Simulation summary

r2SCAN predicts that RbKPb2P2 [P3m1] (on the lattice of RbKPb2As2) has a m_h* (harmonic average over directions) of 0.529 m0. PET-OMat-S (machine-learned potential) gives titanium orthosilicate [No. 47] (biaxial ε_∥ = -2%, (001) plane) a V/N of 9.1 A^3/atom. PBEsol predicts that Cd₂Zn₃S₃Se₂ [No. 160] (+2.4% strain applied along the [0001] axis) has an average Poisson strain of -0.683 %. PBEsol predicts that HfTiCl₆ [No. 225] has a net magnetic moment μ of 0.24 μB/atom. PET-OMat-S (machine-learned potential) predicts that Fe₁₄CoIn [No. 65] has a bulk modulus B of 140 GPa. HSE06+D3 predicts that C₁₂H₄F₄Cl₂Se₂ [No. 2] (remark: doubtful) has a m_h* (harmonic average over directions) of 1.050 m0. HSE06 gives NaAs3O4I2 [Amm2] (at 4 GPa) a calculated bandgap energy of 1.15 eV. LDA gives Rh₂I₅Br [No. 8] a V/N of 29.5 A^3/atom.